{"formula": "zinc-blende ZnSe", "sg": "F-43m", "case": "(110) surface, ending in ZnSe over ZnSe", "xc": "DFT (r2SCAN)", "specific surface energy [J m-2]": 0.43, "expt.": "surface energy = 0.6 J/m² ((110) face, fracture energy, fracture experiments)"}
{"formula": "HfO2", "sg": "Pca2_1", "case": "diffusion of interstitial silver, polar orthorhombic, 1+ charge state", "xc": "DFT (r2SCAN)", "migration barrier along [0 0 1] [eV]": 1.23, "upper bound to the energy barrier for 2D migration in the (0 1 0) plane [eV]": 1.35, "upper limit on E_mig for 3D diffusion [eV]": 2.39}
{"formula": "wurtzite InP", "sg": "P6_3mc", "case": "nitrogen-for-phosphorus substitution, at the chemical potential limit most favorable to the defect", "xc": "r2SCAN+rVV10 with HSE06 band edges", "defect formation energy with E_F halfway between the VBM and CBM [eV]": 1.49}
{"formula": "RbZn2(HPO4)(PO4)", "sg": "P-1", "case": "vanadium-for-zinc substitution, Wyckoff position 2i (0.31, 0.39, 0.89)", "xc": "hybrid DFT (HSE06)", "(+1/+2) thermodynamic transition level above the valence band edge [eV]": 1.11, "(+1/+2) thermodynamic transition level below the conduction band edge [eV]": 4.85, "(0/+1) thermodynamic transition level above the valence band edge [eV]": 3.88, "donor ionization energy (0/+1) [eV]": 2.08}
{"formula": "wurtzite BeO", "sg": "P6_3mc", "case": "beryllium-site vacancy", "xc": "hybrid DFT (HSE06)", "PL band width W(300 K) for electron capture by the -1 state [eV]": 0.88}
{"formula": "HAsTeO5", "sg": "P21/c", "xc": "r2SCAN+rVV10", "V/N [A^3/atom]": 12.7}
{"formula": "monoclinic ZrO2", "case": "pair made of a strontium-for-zirconium substitution and hydrogen in an interstitial position", "xc": "hybrid DFT (HSE06)", "association energy (Fermi energy at mid-gap, positive means attraction) [eV]": 0.68, "association energy (Fermi energy at the conduction band edge, positive means attraction) [eV]": -0.07}
{"formula": "AlN", "case": "pair made of a beryllium-for-aluminum substitution and an aluminum-site vacancy", "xc": "PBE0", "remark": "Be_Al–v_Al(+2) can rearrange into a lower defect; the host may rearrange around Be_Al–v_Al(+2); Be_Al–v_Al(+1) can rearrange into a lower defect; the host may rearrange around Be_Al–v_Al(+1); Be_Al–v_Al can rearrange into a lower defect", "(+1/+2) thermodynamic transition level above the valence band edge [eV]": 1.22}
{"formula": "TaMo5", "sg": "C2/m", "case": "(001) slab, outermost layer Mo, subsurface Mo, Mo, Mo and Ta", "xc": "DFT (r2SCAN)", "workfunction [eV]": 3.88}
{"formula": "CaLaAgTe3", "sg": "P2_1/m", "case": "calcium-site vacancy", "xc": "r2SCAN+rVV10 with HSE06 band edges", "no. of unpaired e⁻ (charge -1)": 1, "no. of unpaired e⁻ (charge -2)": 0.00}
{"formula": "Sc3GaO6", "sg": "R-3", "case": "(10-11) slab, outermost layer half a layer of Sc, subsurface O and O and, on the other side, outermost layer half a layer of Sc, subsurface O and ScO2", "xc": "DFT (r2SCAN)", "mean surface excess energy per unit area [J m-2]": 1.63, "position of filled surface states above the valence band edge [eV]": 0.67, "empty surface state depth below E_C [eV]": 0.88, "mean tensile surface stress averaged over in-plane directions [N/m]": 1.4}
{"formula": "Sr2V0.267Fe0.733O4", "sg": "I4/mmm", "case": "random solid solution", "xc": "r2SCAN+U", "V/N [A^3/atom]": 13.3}
{"formula": "K2NiF4-type Ba2SnO4", "xc": "DFT (r2SCAN)", "formation energy [eV atom⁻¹]": -2.61}
{"formula": "CrSbS3", "sg": "P21/m", "xc": "r2SCAN+rVV10", "saturation magnetic polarisation J_s [T]": 0.33}
{"formula": "CrF3", "sg": "R-3c", "case": "(10-14) surface, ending in half a plane of CrF over F, from the bulk band edges", "xc": "r2SCAN+U", "conduction band minimum below the vacuum level [eV]": 6.63}
{"formula": "Sr3NiRhO6", "sg": "R-3c", "case": "neutral O vacancy, O-rich", "xc": "r2SCAN+U", "energy of formation with atoms fixed at their unrelaxed positions [eV]": 4.00, "net magnetic moment change Δμ [Bohr magnetons]": 2}
{"formula": "Ta3VO8", "sg": "Cm", "xc": "DFT (r2SCAN)", "magnitude of the V spin magnetic moment with spin-orbit coupling [Bohr magnetons]": 1.86}
{"formula": "TiSi2O6", "sg": "C2/c", "case": "interstitial Ti, in the growth that favours it most", "xc": "r2SCAN with HSE06 band edges", "remark": "further charges may be stable", "E_form at the VBM (q = +4) [eV]": -10.98, "E_form at the VBM (q = +3) [eV]": -9.67, "E_form at the VBM (q = +2) [eV]": -6.64, "E_form at the VBM (q = +1) [eV]": -3.02}
{"formula": "double perovskite Ba2InNbO6", "case": "(100) slab, outermost layer InNbO4, subsurface O, from the bulk band edges", "xc": "DFT (r2SCAN)", "VBM depth below vacuum [eV]": 6.22}
{"formula": "Mg2HfO4", "sg": "C2/m", "case": "F on O's site, site 4i at 0.16 0 0.32", "xc": "r2SCAN with HSE06 band edges", "remark": "further charges may be stable", "no. of unpaired e⁻ (charge +1)": 0.00, "no. of unpaired e⁻ (charge 0)": 1}
{"formula": "La4B4Br5", "sg": "C2/m", "case": "(20-1) surface, ending in Br over Br, Br, La and La", "xc": "r2SCAN+rVV10", "workfunction [eV]": 4.00}
{"formula": "AgCuCdSiSe4", "sg": "I-4", "case": "Ag vacancy", "xc": "DD-RSH-CAM", "acceptor ionization energy (-1/0) [eV]": 0.07, "(-1/0) thermodynamic transition level below the conduction band edge [eV]": 1.78}
{"formula": "cubic Y2O3", "case": "chlorine-for-oxygen substitution", "xc": "hybrid DFT (HSE06)", "remark": "shallow levels aren't counted", "highest thermodynamically stable charge state [e]": 1, "minimum stable defect charge q [e]": -1}
{"formula": "Ag4CdSi2S7", "sg": "Cc", "case": "lithium-for-cadmium substitution, at the chemical potential limit most favorable to the defect", "xc": "r2SCAN with HSE06 band edges", "defect formation energy with E_F halfway between the VBM and CBM [eV]": -0.43}